First-principles data

compound & space group & system & functional & theoretical VBM–CBM gap [eV] & observed \\
\hline
galena (PbS) & Fm$\bar{3}$m & (111) plane strained biaxially by -1% & r²SCAN0 & 1.46 & unstrained PbS (Fm-3m): band gap 0.41 eV (direct) \\
IBr & Cmcm & - & HSE06+D3 & 2.51 & - \\
LaYO$_3$ & R$\bar{3}$ & - & LDA & 3.91 & - \\
NaAlO$_2$ & I$\bar{4}$2d & - & LDA & 4.23 & - \\